According to HSE06 hybrid DFT, Ti(i) in GaAs (charge +1, spin 3/2, about Td symmetry, nucleus: Ti with 4 Ga at 2.63 Å and 6 As at 2.85 Å, part of the defect and with the most spin) (remark: transition-metal guests' couplings missed their lab check; the orbital term is left out, and may be large) has an A_dip(⁴⁷Ti) (A∥ = A_iso + 2A_dip) of 0.00 MHz.
According to HSE06 hybrid DFT, a Ti(Al)-Si(Al) pair in AlN (charge 0, spin 1, about C1 symmetry, nucleus: Ti with 4 N at 2.06 to 2.18 Å, part of the defect and with the most spin) (remark: transition-metal guests' couplings missed their lab check; the orbital term is left out, and may be large) has an A_dip(⁴⁷Ti) (A∥ = A_iso + 2A_dip) of -3.46 MHz.
According to HSE06 hybrid DFT, a Ti(Si)-As(Si) pair in 4H-SiC (4H polytype, charge 0, spin 1/2, on the hexagonal site of Si and the quasi-cubic site of Si, about Cs symmetry, nucleus: Ti with 4 C at 2.01 to 2.13 Å, part of the defect and with the most spin) (remark: transition-metal guests' couplings missed their lab check; the orbital term is left out, and may be large) has an A_dip(⁴⁷Ti) (A∥ = A_iso + 2A_dip) of 12.6 MHz.